DFT results

r²SCAN gives Zr2AuB2 in #65 an electrical resistivity at 300 K of 23.9 uOhm cm.

GGA-PBEsol gives ZnAl in R-3m an electrical resistivity at 300 K of 4.5 uOhm cm.